r2SCAN on HSE06 geometries run on 3C-SiC (F-43m), P on Si's site next to a vacancy of Si, 3C polytype, charge 0, spin 3/2, about Cs symmetry, nucleus: Si with 4 C at 1.83 to 1.92 Å, 4.91 Å from the atom with the most spin, mean of 2 alike (remark: the isotropic part lacks core polarization) finished: isotropic part of the ²⁹Si hyperfine tensor = 9.95 MHz, axial spin-dipolar term b of the ²⁹Si A-tensor (A∥ = a_iso + 2b) = -0.17 MHz
DD-PBE0 on HSE06 geometries run on diamond cubic Si, pair made of substitutional Au and substitutional S, charge 0, spin 1/2, about Cs symmetry, nucleus: Si with 3 Si at 2.32 to 2.36 Å and 1 Au at 2.38 Å, 2.38 Å from the atom with the most spin, mean of 2 alike (remark: the isotropic part lacks core polarization) finished: isotropic part of the ²⁹Si hyperfine tensor = -98.5 MHz, axial spin-dipolar term b of the ²⁹Si A-tensor (A∥ = a_iso + 2b) = -20.0 MHz